First-principles data

ZrLaSbO6 (space group P312) by M06-SX -> calculated minimum direct energy gap 5.484 eV
tetragonal silver gallium sulfide by r²SCAN -> formation energy per atom -0.64 eV per atom [experiment: formation enthalpy = -302.8 kJ/mol (298 K, EMF)]
C10H4F3NO2S (space group P21/c), external pressure of 2 GPa by LDA (remark: doubtful) -> conduction-band effective mass 6.70 m_e
CaMn2As2 (space group P4/nmm) by PBEsol (remark: not the ground state) -> magnetic moment 1.21 μB/atom
Ba2SrRuO6 (space group I4/m) by mBEEF -> density of states N(E) averaged over approximately E_F ± 0.2 eV 0.421 states/eV per atom, spin polarization ratio near the Fermi energy 99.98 %, largest single-site spin moment (m_max) 1.382 μB
AlAuSiO4 (space group I-4) by LDA -> elastic constant C44 -0.71 GPa
Fe3LiC (space group Pm-3m) by SevenNet-l3i5 (machine-learned potential) -> polycrystalline P-wave velocity 5.372 km s⁻¹, polycrystalline transverse sound velocity 1.772 km s⁻¹, elastic-constant Debye temperature T_D 272.2 K
MoV2CrO6 (space group R3), (0001) plane strained biaxially by -1.6% by HSE06 (remark: doubtful) -> magnetic moment 0.00 μB/atom